First-principles data

- wurtzite Al0.67Sc0.33N(0001) capacitor with short-circuited Mo(110) electrodes, 8 cation planes thick, ordered alloy with zigzag chains of the rarer cation, bcc Mo strained to fit the film, abrupt single-domain model, with Ta in place of the metal of the electrode's first plane at its top interface, at the bottom electrode: TASK on r2SCAN+rVV10 geometries (remark: the same calculation in r2SCAN+rVV10 missed its lab check; includes any change in the interface's bonding) change in the electron barrier on polarization switching (pointing away from the electrode minus toward it) -0.44 eV
- hydroxylated bixbyite Y2O3(111), with 3.1 bridging OH per nm², C atom (in C5HF6O2; bonded to H and 2 C) of reacted hexafluoroacetylacetone (enol) (split into C5HF6O2 (on Y) and H (on O)), coverage 0.52 per nm²: r2SCAN ΔSCF on r2SCAN+rVV10 geometries (remark: its lab check passed, but had no case like this; other products may be lower; less sure, as electrons probably drifted into a level that the hole pulls down) core-level C 1s binding energy (from the vacuum level of the adsorbate-free surface, calibrated to one measured line) 289.32 eV
- α-Al2O3 (R-3c), Ge on Al's site next to N on O's site, in its lowest form at each charge: DFT-r2SCAN (remark: not checked against measurements) relaxation volume (charge 0) 3.4 Å³, slope of the formation energy with tensile biaxial strain in the (001) plane (charge 0) -97 meV/%, slope of the formation energy with tensile strain under uniaxial stress along [100] (charge 0, minimum over orientations) -43 meV/%, slope of the formation energy with tensile strain under uniaxial stress along [100] (charge 0, maximum over orientations) -24 meV/%
- GeSe2 glass, one H2O molecule, site of lowest insertion energy in one supercell, nearest atom of the unperturbed glass 3.13 Å from its center, tightest contact H–Se 2.61 Å: PBE0-D3(BJ) on r2SCAN+rVV10 geometries (remark: not checked against measurements; a learned potential made the glass) solution energy (from the free gas, negative if bound) -0.49 eV